{"formula": "rhombohedral perovskite AlLaO3", "case": "ion: Ni2+, site: Al", "xc": "NEVPT2", "Ni²⁺ ³A_2 → ³T_2 transition energy [eV]": 1.49, "³T1(F) crystal-field transition energy of divalent nickel [eV]": 2.45, "Ni(II) ³T1(P) d–d band energy [eV]": 3.97}
{"formula": "langbeinite K2Mg2O12S3", "xc": "NEVPT2", "Ni²⁺ ³A_2 → ³T_2 transition energy [eV]": 0.82, "³T1(F) crystal-field transition energy of divalent nickel [eV]": 1.40, "Ni(II) ³T1(P) d–d band energy [eV]": 3.09}